r2SCAN+rVV10 predicts that a gain peak (mostly the symmetric stretch of H bonded to B and Ge) in the infrared difference spectrum (after less before, reacting groups only, field normal to the surface, 20 cm-1 line width) of the step B2H6(g) → BH3* + BH3(g) (at two bonded surface atoms (bare Ge and bare Ge)) on otherwise hydrogen-terminated Ge(110) surface (1.4 nm² cell) (remark: the product may have lower forms) has a harmonic wavenumber of 1579 cm-1. DFT (PBEsol) predicts that the band of the O-H stretch of hydrogen-bonded OH bonded to Si (the higher in wavenumber of 2 such; one mode per cell) at the reacting site before the step O-H* + SiMe3(OEt) → O-SiMe2(OEt)* + CH4 on a-SiO2 with 4.1 surface OH sites per nm² (1.5 nm² cell) (remark: such values missed their lab check in r2SCAN+rVV10; one small patch, and a learned potential made the glass) has a harmonic wavenumber of 3364 cm-1. r2SCAN+rVV10 gives the band of the bend of OH bonded to two Zn (the higher in wavenumber of 2 such; one mode per cell) at the reacting site after the step O-H* + Si(OEt)4 → O-Si(OEt)3* + EtOH on a-InGaZnO4 with 6.9 surface OH sites per nm² (1.2 nm² cell) (remark: such values missed their lab check in r2SCAN+rVV10; one small patch, and a learned potential made the glass; the product may have lower forms) a harmonic wavenumber of 919 cm-1 and a harmonic wavenumber with D in place of H of 671 cm-1. DFT (PBEsol) predicts that the band of the Si-H stretch of SiH2 bonded to Ge and Si (2 modes per cell) at the reacting site after the step Si2H6(g) → Si2H5* + H* (at two bonded surface atoms (bare Si and bare Ge)) on otherwise H-covered Si(110) (1.3 nm² cell) (remark: the product may have lower forms) has a harmonic wavenumber (intensity-weighted mean) of 2105 cm-1. rev-vdW-DF2 predicts that the band of the antisymmetric N-H stretch of NH2 bonded to Si (one mode per cell) at the reacting site after the step N-H* + Hf(NEtMe)4 → N-Hf(NEtMe)3* + HNEtMe on (0001) surface of β-Si3N4 bearing 6.0 NH2 and 6.0 NH per square nanometer (1.5 nm² cell) (remark: such values missed their lab check in r2SCAN+rVV10; the product may have lower forms) has a harmonic wavenumber of 3459 cm-1.